monoclinic La$_3$Ga$_2$Ge$_4$ (space group C2/m), (110)-oriented surface, slab thickness = 12.0 Å by r2SCAN+SOC → electron work function 3.52 eV
tetragonal Mg$_3$HfAu$_4$ (space group P4/mmm), (110)-oriented surface, slab thickness = 6.9 Å by HSE06 → electron work function 3.96 eV
HfSe5 (space group Cmcm), sheet, 2 layers by LDA → electron work function 5.31 eV
tetragonal BaPdP (space group I4$_1$md), (100)-oriented surface, slab thickness = 10.9 Å by PBEsol → electron work function 2.99 eV